Computed values

1. a-InGaZnO4 (low density, 5.24 g/cc), Zn atom (bonded to 4 O; 2.40 Å from the defect) at an O vacancy (charge +2; the missing O was bonded to 1 In, 1 Ga and 1 Zn; nearest metals In at 2.3 Å, Zn at 2.4 Å, Ga at 2.8 Å, In at 3.1 Å and Ga at 3.4 Å): r²SCAN (remark: not checked against measurements; a learned potential made the glass; without the cell's charged background, about 0.2 eV higher per unit of positive charge; with the core hole its sign may differ) Zn 1s XPS binding energy shift (initial-state approximation) referenced to the mean of all Zn sites in the defect-free film 0.81 eV, Zn 1s binding energy shift without final-state effects, relative to the same atom in the absence of the defect 1.04 eV
2. amorphous In-Ga-Zn oxide (In:Ga:Zn = 2:2:1), Zn atom (neighbours O at 1.91, 1.94, 1.99 and 2.02 Å; nearest metal In at 3.08 Å), defect-free, quenched sample 3: r²SCAN (remark: not checked against measurements; a learned potential made the glass) Zn 1s XPS binding energy shift (initial-state approximation) referenced to the mean of all Zn sites in the defect-free film 0.27 eV
3. amorphous In-Ga-Zn oxide (In:Ga:Zn = 2:1:1), Zn atom (bonded to 4 O; 3.58 Å from the defect) at an O vacancy (charge +2; the missing O was bonded to 1 In and 2 Ga; nearest metals Ga at 2.3 Å, In at 2.5 Å, Ga at 2.6 Å, In at 3.1 Å and In at 3.6 Å): r²SCAN (remark: not checked against measurements; a learned potential made the glass; without the cell's charged background, about 0.2 eV higher per unit of positive charge; with the core hole its sign may differ) Zn 1s XPS binding energy shift (initial-state approximation) referenced to the mean of all Zn sites in the defect-free film -0.13 eV, Zn 1s binding energy shift without final-state effects, relative to the same atom in the absence of the defect -0.08 eV
4. amorphous In-Zn-O with In:Zn = 1:1, Zn atom (bonded to 4 O; 3.43 Å from the defect) at an O vacancy (charge 0; the missing O was bonded to 2 In and 2 Zn; nearest metals Zn at 1.6 Å, In at 2.0 Å, Zn at 2.1 Å, In at 2.3 Å and Zn at 3.4 Å): r²SCAN (remark: not checked against measurements; a learned potential made the glass; it may ionize in a larger cell; with the core hole its sign may differ) Zn 1s XPS binding energy shift (initial-state approximation) referenced to the mean of all Zn sites in the defect-free film 0.18 eV, Zn 1s binding energy shift without final-state effects, relative to the same atom in the absence of the defect 0.12 eV